{"compound": "Cu2InBSe4", "space_group": "I-42m", "method": "hybrid HSE06, quasi-harmonic to first order", "thermal expansion along c at 300 K by HSE06 [10⁻⁶/K]": 16.4}